DFT results

Task: estimate the r2SCAN+rVV10 result for Ca2AsI (space group R-3m).
Answer: ρ 3.85 g/cm3, energy relative to the most stable decomposition products -42 meV atom⁻¹ and atomisation energy per atom 3.89 eV per atom

Task: estimate the r2SCAN result for BaZn2N2 (barium zinc nitride) (space group I41/amd).
Answer: bulk modulus B 68 GPa

Task: estimate the HSEsol result for cubic perovskite CsHgF3 (space group Pm-3m).
Answer: E_form -2.09 eV per atom

Task: estimate the r2SCAN+rVV10 result for Lu2SnTe4 (space group P4122).
Answer: volume per atom 33.3 Å^3/atom

Task: estimate the r2SCAN+rVV10, for the best-conducting or the mean polarisation result for NbPb7S2 (niobium lead sulfide) (space group P-6m2) (wavelength: 633, thickness: 10).
Answer: energy ħω_pl of the lowest plasma resonance (highest-conductivity or mean polarisation) 9.91 eV

Task: estimate the r2SCAN result for LiSrInAs2 (lithium strontium indium arsenide) (space group P3m1).
Answer: net spin moment 0.00 μB/atom

Task: estimate the r2SCAN result for scheelite-type samarium vanadate.
Answer: ρ 5.90 g/cm3

Task: estimate the PBE result for ScCrRh6C (scandium chromium rhodium carbide) (space group F-43m).
Answer: ρ 9.80 g/cm3, energy relative to the most stable decomposition products 8 meV atom⁻¹, atomisation energy per atom 5.94 eV per atom and electronic DOS g(EF) 0.90 per eV per atom

Q: What does HSE06 with spin-orbit coupling give for Cs2TeS3 (space group Cc)?
A: The calculated electronic band gap is 3.31 eV.

Q: What does r2SCAN+rVV10 give for Sc2InCl2F5 (space group I4/mmm)?
A: The bulk modulus B is 29 GPa.

Q: What does r2SCAN+U give for KCaMoF5 (space group Pmmm)?
A: The calculated electronic band gap is 3.05 eV.

Q: What does r2SCAN+rVV10 give for Pd3BrCl5 (space group P-1)?
A: The net spin moment is 0.00 μB/atom.